| Crystal | Symmetry | Case | Functional | Result |
|---|---|---|---|---|
| trigonal Pt2Co3 | P-3m1 | same cell size and shape as Co3Ni2 | DFT (PBEsol) | magnetization M 0.95 μ_B/atom |
| hexagonal TiMgTe2 | P63/mmc | - | r²SCANh | calculated minimum vertical band gap 0.535 eV |
| RbLi2AsCl6 | R-3 | - | DFT (PBEsol) | Hill shear modulus 8.58 GPa; Young's modulus E in the Hill approximation 21.92 GPa; elastic constant C11 36.74 GPa; elastic constant C12 10.94 GPa; elastic constant C13 7.42 GPa |
| orthorhombic Ba4SrPbN2Bi2 | Cmmm | - | HSE12 | calculated band-gap energy 0.62 eV |
| cubic SnIr7 | Fm-3m | - | DFT (PBEsol) | polycrystalline longitudinal sound velocity 5.362 km/s; transverse elastic wave velocity in the polycrystal 3.047 km/s; elastic Debye temperature θ_D 412.3 K |
| tetragonal Ga4Pd3PtSr2 | P-4m2 | - | PET-OMat-S (machine-learned potential) | bulk modulus 76 GPa |
| CuIn2AsSe2 | I-4m2 | - | PBEsol0 | atomic volume 25.1 Å3/atom |
| cubic Cr7Si | Pm-3 | - | DFT (r2SCAN) | DOS within ~0.2 eV of E_F 0.769 states/eV per atom |